[HSE] PtGaGe (F-43m): average DOS within approximately ±0.2 eV of the Fermi level = 0.267 states/eV per atom, average Fermi velocity = 11.59 10⁵ m/s
[PET-OMAD-S (machine-learned potential)] MgMoO4 (Cmcm): shear modulus (VRH average) = 39.71 GPa, polycrystalline Young's modulus (Hill) = 97.06 GPa, polycrystalline Poisson's ratio ν (Hill average) = 0.222, isotropic aggregate VP = 5.348 km s⁻¹, S-wave velocity of the polycrystalline material = 3.196 km s⁻¹, Debye temperature from elastic wave velocities = 446.5 K
[PET-OMat-S (machine-learned potential)] Rh10SnPb (C2/m), +1% uniaxial strain along [100]: atomic volume = 15.3 Å³ per atom
[SOGGA] NiAuAg2 (R3m): average DOS within approximately ±0.2 eV of the Fermi level = 0.630 states/eV per atom, average Fermi velocity = 4.957 10⁵ m/s, spin polarisation of the electronic states near the Fermi level = -33.00 %, maximum local spin moment = 0.306 μ_B
[HSE] K3NaCl4 (Cmmm): theoretical bandgap energy = 6.39 eV
[HSEsol] MnWPt10 (C2/m) (remark: not the ground state; doubtful): average DOS within approximately ±0.4 eV of the Fermi level = 0.599 states/eV per atom, E_mix (ref. WPt5 and MnPt5, both Cmmm) = -14.12 meV/atom
[HSE03] RbMoF6 (R-3): maximum local spin moment = 0.613 μ_B
[vdW-DF3-opt2] PbSn3S4 (Cmmm): atomic volume = 24.9 Å³ per atom